Simulation summary

r²SCAN+rVV10 predicts that Cs14 O7 Rb4 (P-3, #147) has a cell volume per atom of 46.8 Å³/atom.
r²SCAN predicts that Rh1 Sr2 (I4/m, #87) has a ρ of 4.85 g/cm³, a decomposition energy (negative if stable) of 55 meV/atom, a cohesive energy of 3.16 eV/atom and a density of states at the Fermi level of 0.65 per eV per atom.
r²SCAN gives Hf3CN (Fddd) a net spin moment of 0.00 μ_B/atom.
r²SCAN gives Ge1 Mn4 Si3 (P21, #4) an elastic shear modulus of 99 GPa and an E-modulus of 248 GPa.
r²SCAN predicts that cubic perovskite CsMgF3 has a formation energy per atom of -3.46 eV/atom.
GGA-PBEsol gives Ni1 Rb2 Zn6 (P321, #150) a cell volume per atom of 26.8 Å³/atom.
r²SCAN+rVV10 gives CdIn3AsSe4 (C2221) an elastic shear modulus of 18 GPa and an E-modulus of 47 GPa.
r²SCAN gives Sc4GeS3 (R-3m) (spin-orbit: if heavy) a logarithmically averaged phonon energy ħω_log of 18.5 meV, a clean-limit London penetration depth (r2SCAN, with any spin-orbit correction) of 65 nm, an intrinsic coherence length ξ_0 (r²SCAN, SOC-corrected where applicable) of 318 nm, a r2SCAN Fermi-surface spread of the superconducting gap Δ_k, including any spin-orbit correction of 95 % and a λ_ep⟨(ħω)²⟩ in r²SCAN, including any correction for spin–orbit coupling of 251 meV².
As measured, O2 V1 (P21/c) has a density of 4.65 g/cm³. As measured, O2 V1 (monoclinic, P21/c) has a cohesive energy of 5.9241 eV per atom (0 K). r²SCAN gives O2 V1 (I4/m, #87) a ρ of 3.86 g/cm³, a decomposition energy (negative if stable) of 72 meV/atom, a cohesive energy of 6.02 eV/atom and a density of states at the Fermi level of 0.32 per eV per atom.
HSE gives MgNb4O10 (P1) a theoretical E_g^dir of 1.32 eV.
r²SCAN+rVV10 gives C35H4 (P-1, #2) a net spin moment of 0.00 μ_B/atom.
r²SCAN, with independent particles predicts that Be4SbO7 (F-43m) has a k_film(365 nm) of 0.03 and a thin-film refractive index (n) at λ = 365 nm of 1.55.
r²SCAN+rVV10 predicts that Cs1 I8 Mg2 Rb3 (Pm, #6) has a ρ of 3.82 g/cm³, a decomposition energy (negative if stable) of 13 meV/atom and a cohesive energy of 2.82 eV/atom.
In the lab, Nb1 O2 (I41/a) shows a density of 5.9 g/cm³ (X-ray). In the lab, Nb1 O2 (tetragonal, I41/a) shows a cohesive energy of 6.9272 eV per atom (0 K). r²SCAN gives Nb1 O2 (Pnma, #62) a ρ of 5.46 g/cm³, a decomposition energy (negative if stable) of 164 meV/atom, a cohesive energy of 6.67 eV/atom and a density of states at the Fermi level of 0.09 per eV per atom.
Ziman's formula (on r²SCAN's electron-phonon coupling, with PBEsol's spin-orbit correction) predicts that PtSe (R-3m) (spin-orbit: if heavy) has a (1/ρ)(dρ/dT) of the phonon-limited resistivity at 300 K in r2SCAN with any SOC correction of 0.353 % per K.
r²SCAN gives HgSi3C3 (Pm-3n) (temperature: 300) a highest principal lattice thermal conductivity (LTC) at 300 K from an r2SCAN phonon BTE calculation of 81.86 W m⁻¹ K⁻¹, a κ_L (avg., isotopically pure, 300 K, r2SCAN-BTE) of 86.09 W m⁻¹ K⁻¹, a r2SCAN BTE 4ph share of heat-carrying phonon scattering at T = 300 K of 3.0 %, a r2SCAN BTE mean free path Λ_50 at 50% thermal conductivity accumulation at 300 K of 748.8 nm, a κ_lat along the a axis at 300 K from the phonon Boltzmann equation in r2SCAN of 81.86 W m⁻¹ K⁻¹ and a r2SCAN lattice thermal conductivity κ_L in the b direction at 300 K from the phonon Boltzmann equation of 81.86 W m⁻¹ K⁻¹.
GGA-PBEsol predicts that Ge1 Mg1 Pt1 (F-43m, #216) has an elastic shear modulus of 28 GPa and an E-modulus of 78 GPa.
r²SCAN+rVV10 predicts that Cu3 Na1 S2 (P-3m1, #164) has a cell volume per atom of 20.1 Å³/atom.
HSE gives Al1 Ga3 N4 (Pmn21, #31) a formation energy per atom of -0.80 eV/atom.
r²SCAN predicts that Bi1 La2 O2 (Cmcm, #63) has a luminous transmittance in daylight (10 nm film) of 91 %, a Q_LSP (−ε′/ε″) at 633 nm of 0.00, a reflectance at 633 nm of 43 %, a variation of reflectance R with polarisation at 633 nm of 33 points and a CIELAB a* − b* of 33.
r²SCAN gives Al2 O5 Ti1 (Pnma, #62) a net spin moment of 0.00 μ_B/atom.
r²SCAN predicts that a Cr1 Pd1(110) slab (Cmcm, #63) has a γ_surf of 1.61 J/m^2.
HSE predicts that O8 Pd3 Sn1 (Pm, #6) has a theoretical band-gap energy of 1.80 eV.
GGA-PBEsol gives P1 S4 Sc5 (I4/m, #87) a ρ_ph(300 K) along the most conductive axis of 19.29 μΩ cm, a resistivity anisotropy ρ_max/ρ_min of 1.07, a phonon-limited electrical resistivity at 77 K from the Ziman formula of 2.38 μΩ cm, a temperature coefficient of the phonon-limited resistivity at 300 K of 0.380 % per K, an electron mean free time in the Drude model at 300 K of 7.1 fs and a ħω_p (PBEsol) of 5.85 eV.